hybrid DFT (HSE06) gives Zn4Be2TeSe5 (Cm, #8) an elastic Debye temperature of 300.0 K.
DFT (r2SCAN) predicts that a (100)-oriented surface of Ir2Ni intermetallic (Immm, #71) (12.1 Å slab) has a mean distance to the nearest neighbour of 2.565 Å, a distance between the film's outermost nuclei of 10.53 Å and a shortest distance between two atoms of 2.511 Å.
r2SCAN+rVV10 gives a neutral selenium-on-tellurium antisite defect (SeTe) (site 1 of 4) in Mo4SSe3Te4 (P1, #1) (24-atom supercell, elemental reference states) a formation energy of -0.66 eV.
DFT (PBEsol) gives Hf2N2Se (P6_3/mmc, #194) a bulk modulus of 169 GPa.
PET-MAD-S 1.6 (machine-learned potential) predicts that Mo2GaB (P63/mmc) has a volume of 13.6 Å³ per atom.
DFT (r2SCAN) predicts that NiAuZn3 intermetallic (P2_1/m, #11) has a formation energy of -0.16 eV per atom.
DFT (r2SCAN) predicts that a neutral B interstitial in Sc4Rh2CoPd (R-3m) (32-atom cell, from the pure elements) has a formation energy of 1.02 eV.
DFT (r2SCAN) gives a (010)-oriented surface of Sc3SbSe2 (C2/c, #15) (17.6 Å slab) a surface energy of 0.88 J/m².